First-principles data

The (2 0 1̄) surface of monoclinic CrBa₂O₅ (No. 12) (terminated by 2 O, with Cr beneath) was studied in DFT-r2SCAN, where its Δz of surface O (positive away from the slab center) equals -0.34 Å.
Within DFT-r2SCAN, the (1 0 1) surface of tetragonal Cu₂CaSi₂ (No. 139) (terminated by half a plane of Ca, with Cu beneath) is found to have a Δz of surface Ca (positive away from the slab center) of -0.19 Å.
Within DFT-r2SCAN, the (001) surface of Nb2P4O15 (P21) (ending in O over O, O, O and Nb) is found to have a Δz of surface O (positive away from the slab center) of 0.25 Å.
The (101̄4) surface of rhombohedral Al₄Ti₃C₆ (No. 166) (terminated by half a plane of Ti, with Al and 2 C beneath) was studied in DFT-r2SCAN, where its Δz of surface Ti (positive away from the slab center) equals -0.46 Å.